First-principles data

Calculations on an In atom (neighbours O at 2.16, 2.18, 2.18, 2.24, 2.24 and 2.26 Å; nearest metal Ga at 2.97 Å; 2.87 Å from the defect) at interstitial H (charge 0; as H on metal; nearest metals Zn at 1.8 Å, Zn at 2.4 Å, Ga at 2.4 Å, In at 2.5 Å and In at 2.9 Å) in amorphous InGaZnO₄ (a-InGaZnO₄) with DFT (r2SCAN) (remark: a learned potential made the glass; this method's Ga and In couplings were 30 to 70% too small in two measured radicals; the isotropic part lacks core polarization; this form is never the stable one in HSE06) yield an isotropic ¹¹⁵In hyperfine coupling of -37.0 MHz, a principal ¹¹⁵In hyperfine value (smallest in size) of -36.6 MHz, a principal ¹¹⁵In hyperfine value (middle in size) of -37.0 MHz and a principal ¹¹⁵In hyperfine value (largest in size) of -37.4 MHz.

Calculations on an In atom (neighbours O at 2.13, 2.16, 2.18 and 2.24 Å; nearest metal Zn at 3.23 Å; 1.96 Å from the defect) with the most spin in its sphere at an O vacancy (charge +1; the missing O was bonded to 2 In and 2 Zn; nearest metals Zn at 1.9 Å, In at 2.0 Å, In at 2.5 Å, Zn at 3.0 Å and Ga at 3.4 Å) in amorphous In-Ga-Zn oxide (In:Ga:Zn = 1:1:2) with LAK on r2SCAN geometries (remark: not checked against measurements; a learned potential made the glass; the isotropic part lacks core polarization; this form is never the stable one in HSE06) yield an isotropic ¹¹⁵In hyperfine coupling of 3046 MHz, a principal ¹¹⁵In hyperfine value (smallest in size) of 2959 MHz, a principal ¹¹⁵In hyperfine value (middle in size) of 2963 MHz and a principal ¹¹⁵In hyperfine value (largest in size) of 3216 MHz.

With HSE06 on r2SCAN geometries, we obtain for an In atom (neighbours O at 2.07, 2.09, 2.10, 2.17 and 2.38 Å; nearest metal Ga at 3.17 Å; 2.52 Å from the defect) at an O vacancy (charge +1; the missing O was bonded to 2 In and 2 Zn; nearest metals Zn at 1.9 Å, Zn at 2.0 Å, In at 2.4 Å, In at 2.5 Å and Ga at 3.3 Å) in amorphous InGaZnO_x (In/Ga/Zn molar ratio 2/1/1) (remark: not checked against measurements; a learned potential made the glass; it may ionize in a larger cell; this method's Ga and In couplings were 30 to 70% too small in two measured radicals; the isotropic part lacks core polarization; this form is never the stable one in HSE06) an isotropic ¹¹⁵In hyperfine coupling of 223 MHz, a principal ¹¹⁵In hyperfine value (smallest in size) of 221 MHz, a principal ¹¹⁵In hyperfine value (middle in size) of 222 MHz and a principal ¹¹⁵In hyperfine value (largest in size) of 227 MHz.

Calculations on an In atom (neighbours O at 2.09, 2.18, 2.20, 2.20 and 2.22 Å; nearest metal Zn at 3.05 Å; 4.85 Å from the defect) at an O vacancy (charge +1; the missing O was bonded to 2 In and 2 Zn; nearest metals Zn at 1.8 Å, Zn at 1.9 Å, In at 2.2 Å, In at 2.6 Å and Ga at 3.3 Å) in amorphous InGaZnO_x (In/Ga/Zn molar ratio 2/1/2) with LAK on r2SCAN geometries (remark: not checked against measurements; a learned potential made the glass; it may ionize in a larger cell; the isotropic part lacks core polarization; this form is never the stable one in HSE06) yield an isotropic ¹¹⁵In hyperfine coupling of 67.1 MHz, a principal ¹¹⁵In hyperfine value (smallest in size) of 66.4 MHz, a principal ¹¹⁵In hyperfine value (middle in size) of 66.7 MHz and a principal ¹¹⁵In hyperfine value (largest in size) of 68.2 MHz.